[PBEsol] Hg5Zn2Se2Te5 (space group Cm), In substituting for Hg (site 5 of 5), 1 in 15 (remark: doubtful): substitution energy = 0.04 eV
[PBEsol] Ni3AuSn2Bi (space group P1): volume = 17.6 Å³/atom
[r2SCAN-L] rhombohedral Ni₃PdGeSi₃ (space group #146) (remark: doubtful: the average over energy may be far from the value at the Fermi level itself, and can even change the other way): density of states within about 0.4 eV of the Fermi level = 0.399 states/eV per atom
[r2SCAN] RbLiSnCl6 (space group P312): volume = 29.9 Å³/atom